Computed values

- InCl2(H2O)-OIn(OH)2(H2O) cluster model of In2O3 in the second intermediate state of indium–oxygen bond scission by HF2⁻ in water, 3 further explicit waters, etchant at 1 mol/L, a path on which the metal first binds the new group; at this point: with the bond whole and a new group other than water on the metal: ωB97M-V/SMD//B3LYP-D4 Wiberg bond order between the central In and the leaving O 0.33, intrinsic atomic orbital (IAO) charge on the In center 1.35 e, leaving O atom charge (IAO) -0.90 e
- second intermediate of In–O bond scission in In(OH)2(H2O)–OIn(OH)2(H2O) (In2O3 cluster model) by aqueous HF together with H3O⁺, 3 further explicit waters, etchant at 1 mol/L, its parts already together, a path on which the metal first binds the new group; at this point: with the bond whole and a new group other than water on the metal: ωB97M-V/SMD//B3LYP-D4 Wiberg bond order between the central In and the leaving O 0.17, intrinsic atomic orbital (IAO) charge on the In center 1.61 e, leaving O atom charge (IAO) -0.69 e, In-F WBO (newly formed bond) 0.44
- second TS for breaking the In-O bond of InF2(H2O)-OIn(OH)2(H2O) (model cluster for In2O3) by H2O2 in water without O-O scission, 3 further explicit waters, etchant at 1 mol/L, a path on which the metal first binds the new group; at this point: H transfer: ωB97M-V/SMD//B3LYP-D4 Wiberg bond order between the central In and the leaving O 0.38, intrinsic atomic orbital (IAO) charge on the In center 1.60 e, leaving O atom charge (IAO) -0.90 e